Calculated properties

crystal & symmetry & system & theory & average Si–C bond length over 4 bonds to the defect Si [Å] & total spin moment m_spin [Bohr magnetons] \\
\hline
4H-carborundum & P6_3mc & Si_i center, 4H host, defect with charge +4 and trigonal C3v symmetry & DFT-r2SCAN & 1.825 & 0 \\